With rSCAN, we obtain for As_N in AlN (1 out of 18) (remark: doubtful: it includes the strain energy of another functional's geometry) a substitution energy E_sub of 5.72 eV. Calculations on orthorhombic BiZn(0 1 0) (space group Pbca, No. 61) (slab thickness = 12.2 Å) with PBE yield an E_surf of 0.20 J m-2.